Computed values

With SevenNet-l3i5 (machine-learned potential), we obtain for Lu4IrCuZn2 in R-3m a G_Hill of 25.15 GPa, an E_VRH of 68.57 GPa, a C11 of 117.4 GPa, a C12 of 63.85 GPa, a C13 of 66.64 GPa and a C33 of 123.7 GPa.

Calculations on RuCoSi2 in P21 with SevenNet-0 (machine-learned potential) yield a G_Hill of 54.68 GPa and an E_VRH of 149.9 GPa.

Calculations on Ti6CN5 in C2/m with PET-OMat-S (machine-learned potential) yield a G_Hill of 166.4 GPa, an E_VRH of 414.0 GPa, a Voigt-Reuss-Hill Poisson ratio ν_VRH of 0.244, a polycrystalline longitudinal sound velocity of 9.670 km s⁻¹, a shear sound speed (polycrystalline) of 5.628 km s⁻¹ and a ΘD (elastic) of 870.9 K.

Calculations on Mg6Al3BS12 in Pm with PET-MAD-S 1.6 (machine-learned potential) yield a G_Hill of 25.93 GPa, an E_VRH of 66.46 GPa, a highest zone-center phonon frequency of the computed cell of 810.2 cm^-1, a mixing enthalpy with respect to Pnnm Mg3B2S6 and Pnnm Mg3Al2S6 of 3.180 meV per atom, a Voigt-Reuss-Hill Poisson ratio ν_VRH of 0.282 and a polycrystalline longitudinal sound velocity of 6.029 km s⁻¹.

With r2SCAN, we obtain for chalcopyrite silver aluminum telluride a G_Hill of 17.79 GPa, an E_VRH of 47.44 GPa, a C11 of 63.63 GPa, a C12 of 38.57 GPa, a C13 of 40.52 GPa and a C33 of 60.10 GPa.

Calculations on CdAl2SnSb4 in Cm with PET-MAD-S 1.6 (machine-learned potential) yield a G_Hill of 21.49 GPa, an E_VRH of 55.74 GPa, a Voigt-Reuss-Hill Poisson ratio ν_VRH of 0.297, a polycrystalline longitudinal sound velocity of 3.854 km s⁻¹, a shear sound speed (polycrystalline) of 2.072 km s⁻¹ and a ΘD (elastic) of 216.9 K.

Calculations on In4PAs3 in Pmm2 with PET-OMAD-S (machine-learned potential) yield a G_Hill of 26.59 GPa, an E_VRH of 68.82 GPa, a Voigt-Reuss-Hill Poisson ratio ν_VRH of 0.294, a HV (empirical estimate) of 4.015 GPa, a polycrystalline longitudinal sound velocity of 4.110 km s⁻¹ and a shear sound speed (polycrystalline) of 2.220 km s⁻¹.

Calculations on Al2InNP2 in Pm with MACE-MPA-0 (machine-learned potential) yield a G_Hill of 37.68 GPa, an E_VRH of 99.50 GPa, a highest zone-center phonon frequency of the computed cell of 585.9 cm^-1, a mixing enthalpy with respect to Pm In3NP2 and Pm Al3NP2 of 36.12 meV per atom, a Voigt-Reuss-Hill Poisson ratio ν_VRH of 0.320 and a HV (empirical estimate) of 5.690 GPa.

With MACE-MPA-0 (machine-learned potential), we obtain for Sn2SiGeO8 in Immm a G_Hill of 110.6 GPa, an E_VRH of 279.8 GPa, a highest zone-center phonon frequency of the computed cell of 820.2 cm^-1, a Voigt-Reuss-Hill Poisson ratio ν_VRH of 0.265, a polycrystalline longitudinal sound velocity of 7.561 km s⁻¹ and a shear sound speed (polycrystalline) of 4.278 km s⁻¹.

Calculations on Sc3In2GaN6 in R3 with PBE yield a G_Hill of 52.16 GPa, an E_VRH of 138.5 GPa, a highest zone-center phonon frequency of the computed cell of 599.2 cm^-1, a mixing enthalpy with respect to P3m1 ScInN2 and P3m1 ScGaN2 of -7.052 meV per atom, a Voigt-Reuss-Hill Poisson ratio ν_VRH of 0.328 and a polycrystalline longitudinal sound velocity of 6.413 km s⁻¹.

With MACE-MPA-0 (machine-learned potential), we obtain for Zn8La4C4As3P in I4mm a G_Hill of 31.07 GPa, an E_VRH of 82.91 GPa, a highest zone-center phonon frequency of the computed cell of 415.6 cm^-1 and a mixing enthalpy with respect to P4mm Zn2LaCP and P4mm Zn2LaCAs of -0.786 meV per atom.

With PBE, we obtain for TiSiN2O in P21 a G_Hill of 47.22 GPa, an E_VRH of 123.6 GPa, a highest zone-center phonon frequency of the computed cell of 928.3 cm^-1, a Voigt-Reuss-Hill Poisson ratio ν_VRH of 0.308, a polycrystalline longitudinal sound velocity of 7.849 km s⁻¹ and a shear sound speed (polycrystalline) of 4.130 km s⁻¹.

With MACE-MPA-0 (machine-learned potential), we obtain for SiCO4 in P1 a G_Hill of 36.27 GPa and an E_VRH of 90.87 GPa.

With PET-OMat-S (machine-learned potential), we obtain for FePtSi2 in P21 a G_Hill of 58.21 GPa, an E_VRH of 159.0 GPa, a Voigt-Reuss-Hill Poisson ratio ν_VRH of 0.365, a polycrystalline longitudinal sound velocity of 5.218 km s⁻¹, a shear sound speed (polycrystalline) of 2.404 km s⁻¹ and a ΘD (elastic) of 346.0 K.

Calculations on CaSc2CO2 in I4/mmm with SevenNet-0 (machine-learned potential) yield a G_Hill of 41.30 GPa, an E_VRH of 110.8 GPa, a C11 of 157.1 GPa, a C12 of 108.7 GPa, a C13 of 84.44 GPa and a C33 of 178.2 GPa.

Calculations on CsRb3PbCl6 in R-3c with PET-MAD-S 1.6+D3(BJ) (machine-learned potential) yield a G_Hill of 7.95 GPa, an E_VRH of 20.63 GPa, a C11 of 23.84 GPa, a C12 of 13.02 GPa, a C13 of 11.94 GPa and a C33 of 32.79 GPa.

Calculations on YGaO3 in R3c with SevenNet-0 (machine-learned potential) yield a G_Hill of 61.77 GPa, an E_VRH of 159.9 GPa, a highest zone-center phonon frequency of the computed cell of 638.2 cm^-1, a mixing enthalpy with respect to R-3c Y2O3 and R-3c Ga2O3 of 2.436 meV per atom, a Voigt-Reuss-Hill Poisson ratio ν_VRH of 0.295 and a polycrystalline longitudinal sound velocity of 6.021 km s⁻¹.

Calculations on Mg2Zn2H5F3 in Cm with PET-MAD-S 1.6 (machine-learned potential) yield a G_Hill of 26.84 GPa, an E_VRH of 71.74 GPa, a highest zone-center phonon frequency of the computed cell of 1579 cm^-1, a Voigt-Reuss-Hill Poisson ratio ν_VRH of 0.336, a polycrystalline longitudinal sound velocity of 5.720 km s⁻¹ and a shear sound speed (polycrystalline) of 2.841 km s⁻¹.

With SevenNet-l3i5 (machine-learned potential), we obtain for In5GaAl2P6As2 in Cm a G_Hill of 34.05 GPa, an E_VRH of 85.62 GPa, a highest zone-center phonon frequency of the computed cell of 352.9 cm^-1, a mixing enthalpy with respect to R3m Ga3AlP3As and R3m In3AlP3As of 3.149 meV per atom, a Voigt-Reuss-Hill Poisson ratio ν_VRH of 0.257 and a HV (empirical estimate) of 5.141 GPa.

With r2SCAN+rVV10, we obtain for PbSb2O6-type strontium metaantimonate a G_Hill of 51.55 GPa, an E_VRH of 133.1 GPa, a C11 of 245.7 GPa, a C12 of 115.5 GPa, a C13 of 57.84 GPa and a C33 of 108.5 GPa.

With SevenNet-l3i5 (machine-learned potential), we obtain for CoNiGeSi in P21/m a G_Hill of 43.37 GPa and an E_VRH of 119.8 GPa.

Calculations on BiSb3S3Te3 in Cm with SevenNet-0+D3(BJ) (machine-learned potential) yield a G_Hill of 9.97 GPa, an E_VRH of 27.56 GPa and a Voigt-Reuss-Hill Poisson ratio ν_VRH of 0.382.

Calculations on MgCdZn4O6 in P3m1 with SevenNet-0 (machine-learned potential) yield a G_Hill of 33.03 GPa, an E_VRH of 90.63 GPa, a C11 of 173.6 GPa, a C12 of 89.46 GPa, a C13 of 82.09 GPa and a C33 of 209.3 GPa.

With r2SCAN, we obtain for MgFeF4 in Cmmm a G_Hill of 36.82 GPa, an E_VRH of 99.38 GPa and a largest local spin magnetic moment μ_spin of 3.443 μB.